r²SCAN gives CsMo$_4$N$_5$ (space group P4/mmm) a net magnetic moment of 0.00 μB/atom.
r²SCAN gives La$_2$ScZrNi$_4$ (space group Pmm2) a net magnetic moment of 0.00 μB/atom.
r²SCAN gives NaNi2SnTe2 (space group P-6m2) a net magnetic moment of 0.00 μB/atom.
r²SCAN predicts that BiRuS (space group P2$_1$3) has a net magnetic moment of 0.00 μB/atom.
r²SCAN+U+rVV10 predicts that BiFeO$_3$ (BFO) (space group P4mm) has a net magnetic moment of 0.00 μB/atom. Measurements on BiFeO3 (perovskite) find a saturation moment per atom of 0.01 μB (in a saturating field, 5 K, weak ferromagnetism of canted antiferromagnet, epitaxial film, SQUID magnetometry).
r²SCAN predicts that SrPbO$_3$ (strontium plumbate) (space group R$\bar{3}$c) has a net magnetic moment of 0.00 μB/atom.
GGA-PBEsol predicts that inverse perovskite La$_3$SnN has a net magnetic moment of 0.00 μB/atom.
r²SCAN+rVV10 predicts that Cs3Hf12N16 (space group P-6) (remark: the magnetic order is undecided) has a net magnetic moment of 0.10 μB/atom.
r²SCAN+rVV10 predicts that Sr$_9$Bi$_2$Te$_6$ (space group C2/m) has a net magnetic moment of 0.00 μB/atom.
r²SCAN+U predicts that Sr$_3$CrO$_5$ (space group P4/nmm) has a net magnetic moment of 0.00 μB/atom.
r²SCAN predicts that Ni$_6$Al$_2$C (space group Fm$\bar{3}$m) has a net magnetic moment of 0.00 μB/atom.
GGA-PBEsol gives Zr$_3$Fe (space group I$\bar{4}$2m) a net magnetic moment of 0.00 μB/atom.
rev-vdW-DF2 gives Al$_2$Te$_5$ (space group C2/c) a net magnetic moment of 0.00 μB/atom.
r²SCAN gives RbBa$_3$TaO$_6$ (space group R$\bar{3}$c) a net magnetic moment of 0.00 μB/atom.
r²SCAN+U gives MgMn3Mo4O16 (space group Cm) a net magnetic moment of 0.00 μB/atom.
r²SCAN+rVV10 predicts that ordered In$_{0.25}$Ga$_{0.5}$Al$_{0.25}$As (space group I$\bar{4}$2m) has a net magnetic moment of 0.00 μB/atom.
r²SCAN predicts that FeIrO$_4$ (space group Cmmm) has a net magnetic moment of 0.52 μB/atom.
r²SCAN gives LaCo (space group Cmcm) a net magnetic moment of 0.00 μB/atom.
r²SCAN+rVV10 predicts that Li2Mg(CO3)2·2H2O (space group P21/c) has a net magnetic moment of 0.00 μB/atom.
r²SCAN gives Rh$_2$Pd$_5$Au$_6$Hg$_2$Cd$_{12}$ (space group Cmmm) a net magnetic moment of 0.00 μB/atom.
r²SCAN predicts that TaNb2O6 (space group Pbcn) (remark: the magnetic order is undecided) has a net magnetic moment of 0.14 μB/atom.
r²SCAN+U+rVV10 predicts that La2Cu3O6 (space group Cmmm) has a net magnetic moment of 0.00 μB/atom.
r²SCAN+rVV10 gives Rb$_2$HfSI$_4$ (space group P4/mmm) a net magnetic moment of 0.00 μB/atom.
r²SCAN predicts that Ti$_4$Be$_2$C$_5$ (space group P$\bar{3}$m1) has a net magnetic moment of 0.00 μB/atom.
r²SCAN+rVV10 gives K6FeSb5S12 (space group C2) a net magnetic moment of 0.00 μB/atom.
r²SCAN+rVV10 gives GeS2 (space group P3221) a net magnetic moment of 0.00 μB/atom.
r²SCAN predicts that Cs$_2$InIrTe$_2$Se$_2$ (space group R$\bar{3}$m) has a net magnetic moment of 0.00 μB/atom.
HSE gives K2CaSnO4 (space group P2/c) a net magnetic moment of 0.00 μB/atom.
r²SCAN+rVV10 predicts that Nb2BC (space group Cmcm) has a net magnetic moment of 0.00 μB/atom.
r²SCAN gives MgAl$_2$O$_4$ (magnesium aluminum oxide) (space group P3m1) a net magnetic moment of 0.00 μB/atom.
r²SCAN predicts that Zr$_5$In$_2$C$_3$H$_2$ (space group P3m1) has a net magnetic moment of 0.00 μB/atom.
r²SCAN+rVV10 gives Ga$_2$AlSe$_2$S$_2$ (space group R$\bar{3}$m) a net magnetic moment of 0.00 μB/atom.